BEEF-vdW run on Sn2GaFe3 (P6/mmm) finished: V/N = 17.4 A^3/atom